{"formula": "amorphous indium-zinc oxide (2:1 In:Zn)", "case": "O atom (of a hydroxyl; neighbours Zn at 2.14 Å (which has 5 O), In at 2.17 Å (6 O), In at 2.22 Å (6 O); H at 0.980 Å; 0.98 Å from the defect) at interstitial H (charge +1; as a hydroxyl; nearest metals In at 2.6 Å, In at 2.6 Å, Zn at 2.7 Å, Zn at 2.8 Å and Zn at 3.0 Å)", "xc": "r²SCAN ΔSCF", "remark": "a learned potential made the glass; includes a lasting rearrangement of the glass; without the cell's charged background, about 0.2 eV higher per unit of positive charge", "O 1s XPS binding energy shift vs. the mean over O atoms in the defect-free film [eV]": 1.87}
{"formula": "CoSi(201) surface", "sg": "P2_13, cubic", "case": "outer planes as cut: Co/Co/Co/Si at depths of 0.0/0.4/0.6/0.8 Å", "xc": "rev-vdW-DF2", "remark": "not checked against measurements", "surface energy (at mid-range chemical potentials) [J/m²]": 2.95, "surface energy (Si-poor limit) [J/m²]": 2.80, "surface energy (Si-rich limit) [J/m²]": 3.11}
{"formula": "amorphous indium gallium zinc oxide with an atomic ratio of In:Ga:Zn = 3:1:2", "case": "Ga atom (bonded to 5 O; 3.82 Å from the defect) at an O vacancy (charge +2; the missing O was bonded to 3 In and 1 Zn; nearest metals In at 2.4 Å, In at 2.5 Å, In at 2.6 Å, Zn at 2.8 Å and In at 3.5 Å)", "xc": "r2SCAN", "remark": "such values missed their lab check; a learned potential made the glass", "⁷¹Ga QCC (C_Q) [MHz]": -13.3, "quadrupolar asymmetry parameter ηQ": 0.20}
{"formula": "c-BN", "case": "Fe in an interstitial position", "xc": "DD-RSH-CAM", "remark": "a lower state may be missing; less sure for a partly filled d or f shell; this method missed its lab check", "transition level ε(+/2+) measured from the VBM [eV]": 2.84, "transition level ε(+/2+) measured down from the CBM [eV]": 3.70, "transition level ε(0/+) measured from the VBM [eV]": 4.11, "transition level ε(0/+) measured down from the CBM [eV]": 2.43, "transition level ε(−/0) measured from the VBM [eV]": 5.97, "transition level ε(−/0) measured down from the CBM [eV]": 0.58}
{"formula": "H-covered AlN(10-10) at a coverage of 4.3 H atoms/nm², starting from the clean surface", "case": "0.93 nm² cell", "xc": "r²SCAN+rVV10", "initial mean Bader charge of surface Al later bonded to 1 added H [e]": 2.43, "mean Bader charge of surface Al bonded to 1 added H, after modification [e]": 2.45, "average backbond length to N before the modification for surface Al bound to 1 of the added H (intact backbonds only) [Å]": 1.810, "average length of the unbroken Al–N back bonds after surface modification, for surface Al atoms with 1 added H attached [Å]": 1.896}
{"formula": "aluminum- and yttrium-doped Pca2_1 ZrO2 with the two dopants on 3.12% and 3.12% of the cation sites respectively and 1.56% of the O sites vacant for charge compensation", "case": "stress-free, one quasi-random Zr30AlYO63 cell", "xc": "PBEsol", "remark": "not checked against measurements", "a-axis lattice constant [Å]": 5.260, "b lattice parameter [Å]": 5.059, "cell length c [Å]": 5.088}
{"formula": "As_Ru in RuSi(110) (CsCl type, Ru/Si termination, depth 2.2 Å)", "xc": "rev-vdW-DF2", "remark": "metastable, as a structure with a displaced host atom lies lower", "perpendicular height of arsenic measured from the outermost atoms of the clean surface [Å]": -1.80, "off-site relaxation distance of arsenic [Å]": 0.43, "shortest d(As–Ru) [Å]": 2.53, "shortest d(As–Si) [Å]": 2.62, "Bader charge on As [e]": -0.11, "largest atomic displacement in the host lattice [Å]": 0.54}
{"formula": "Σ7 (321)[-111] symmetric tilt grain boundary in fluorite CoSi2", "xc": "r2SCAN", "nearest-neighbour Co–Co spacing (minimum) [Å]": 2.63, "minimum Co-Si distance [Å]": 2.20, "nearest-neighbour Si–Si spacing (minimum) [Å]": 2.28}
{"formula": "Mo", "sg": "Im-3m, cubic", "case": "vacancy-mediated migration of Na, on Mo's site, paired with a vacancy of Mo", "xc": "r2SCAN", "net atomic charge of Na from Bader analysis, lowest-energy state [e]": 0.71, "magnetic moment of Na in the lowest-energy state [μB]": 0.0, "ground-state relaxation volume [Å^3]": -3.7, "shortest Na-Mo distance in the lowest-energy state [Å]": 2.73}
{"formula": "t-HfO2:Sc (P42/nmc) with 18.8% Sc on the cation sublattice and 4.69% charge-compensating V_O on the O sublattice", "case": "stress-free, one quasi-random Hf26Sc6O61 cell", "xc": "PBEsol", "remark": "not checked against measurements; the tetragonal cell is distorted, and is tetragonal only on average; nearer to cubic than to tetragonal", "smallest of the three pseudocubic lattice parameters [Å]": 5.058, "intermediate axis length of the pseudocubic unit cell [Å]": 5.062, "largest of the three pseudocubic cell lengths [Å]": 5.078}
{"formula": "OH-covered Cu2O(100) (5.6 bridging OH per nm²), a model for native Cu oxide", "case": "reaction C4H12NOSi* + H* → C4H13NOSi at a full inhibitor layer of bis(dimethylamino)dimethylsilane (bound by SiMe2(NMe2)2 + H* → SiC4H12N* + C2H7N; 1.4 per nm²), 1.43 nm² cell", "xc": "transition-state theory on rev-vdW-DF2//r²SCAN+rVV10", "remark": "r2SCAN+rVV10 missed its lab check on layers' densities and losses; its electronic state is in doubt", "−kB d ln k_des/d(1/T) of the gaseous product at 250 °C [eV]": 1.27, "log10 of the first-order rate constant for desorption of the gaseous product in s⁻¹ at 250 °C": 7.5}
{"formula": "amorphous HfO2 surface with an OH density of 6.7 nm⁻²", "case": "inhibitor layer of diethyl disulfide (bound by Et2S2 → Et2S2*), 1.19 nm² cell", "xc": "rev-vdW-DF2//r²SCAN+rVV10", "remark": "r2SCAN+rVV10 missed its lab check on layers' densities and losses; one more molecule would fit; one patch of a glass that a learned potential made; this layer may not form", "saturation density of molecules, until sites are exhausted or further molecules bind over 0.5 eV more weakly than the first [molecules per nm²]": 0.8}